First-principles data

At the r2SCAN+rVV10 level, an antiparallel bilayer of GaSe-type AlSe on SnS2 sliding from AbC AccA to AbC BaaB stacking (atomic planes listed from the bottom, A/B/C for anions, layers strained to share one in-plane unit cell) (remark: not checked against measurements) shows an activation energy for interlayer sliding from AbC AccA stacking of 16.32 meV per unit cell, an areal sliding barrier from AbC AccA stacking of 1.378 meV/Å^2, a sliding barrier height leaving AbC BaaB stacking of 11.37 meV per unit cell and a peak τ along the sliding path out of AbC AccA stacking of 303 MPa.